Within r2SCAN meta-GGA, Rb2AlHF4 (space group P4/mmm) is found to have an electrons per atom (filled shells, Rb 4p) of 6.0, a band centre from the valence band top (filled shells, Rb 4p) of -8.52 eV, an electrons per atom (filled shells, Al 3p) of 0.8, a band centre from the valence band top (filled shells, Al 3p) of -3.34 eV, an electrons per atom (filled shells, H 1s) of 1.3 and a band centre from the valence band top (filled shells, H 1s) of -1.00 eV.
CuSO3 (space group C2/m) was studied in r2SCAN+rVV10, where its energy above hull equals 148 meV/atom, its cohesive energy equals 4.17 eV/atom and its density equals 3.63 g/cm³.
CaCu6Al6 (space group Immm) was studied in r2SCAN meta-GGA, where its elastic constant (C11) equals 217 GPa, its elastic constant (C12) equals 51.1 GPa, its elastic constant (C13) equals 65.5 GPa, its elastic constant (C22) equals 257 GPa, its elastic constant (C23) equals 37.2 GPa and its elastic constant (C33) equals 238 GPa.
Rb3Zr2P5S18 (space group Cc) was studied in r2SCAN+rVV10 shifted to the HSE06 gap, where its refractive index at long wavelengths equals 2.20, its electronic permittivity equals 4.82, its refractive index at 589 nm equals 2.32, its birefringence at long wavelengths equals 0.118, its birefringence at 589 nm equals 0.156 and its Abbe number equals 12.
Within r2SCAN meta-GGA, thiospinel CoRh2S4 (space group Fd-3m) is found to have a Neel temperature of 262 K, a mean field temperature of 333 K, a Curie Weiss temperature of -265 K, a magnon bandwidth of 66 meV and a fastest magnon speed of 31 km/s. In the lab, CoRh2S4 (Fd-3m) shows a Néel temperature of 400 K (spinel) and a Curie-Weiss temperature of -400 K (spinel, Curie-Weiss range 450-800 K).
Within r2SCAN meta-GGA, Y2HfAu6 (space group C2/m) is found to have a nearest neighbours (Au–Au) of 2.91 Å, a nearest neighbours (Hf–Au) of 2.93 Å and a nearest neighbours (Y–Au) of 2.95 Å.
Within r2SCAN meta-GGA, CeCu4Al8 (space group I4/mmm) is found to have a field gradient Vzz (Cu) of -2.29 ×10²¹ V/m², a field gradient's asymmetry (Cu) of 0.54, a quadrupole coupling size (Cu) of 12.2 MHz and a highest NQR line (Cu) of 6.38 MHz.
Cu6Au2Ga (space group C2/m) was studied in r2SCAN meta-GGA, where its colour CIELAB (L*) equals 86, its colour CIELAB (a*) equals 1, its colour CIELAB (b*) equals 6 and its colour CIELAB (C*) equals 7.
Within r2SCAN meta-GGA, HfFe6Si6 (space group P6/mmm) is found to have a log moment slope with log volume of 1.17 and a hydrostatic bulk modulus of 168 GPa.
Y5Sc (space group P-62m) was studied in r2SCAN meta-GGA, where its log moment slope with log volume equals 0.07 and its hydrostatic bulk modulus equals 43.5 GPa.
BiZnF6 (space group P-31c) was studied in r2SCAN meta-GGA, where its net moment equals 0.03 μB/atom.
LaScSn (space group I4/mmm) was studied in r2SCAN meta-GGA, where its energy of formation equals -0.78 eV/atom.